DFT results

compound; symmetry; system; method; remark; energy of formation [eV]
In3GaSe2S2; P3m1, #156; neutral In_{i}, 32-atom cell, from the pure elements; revPBE+D3(BJ); doubtful: it includes the strain energy of another functional's geometry; 1.46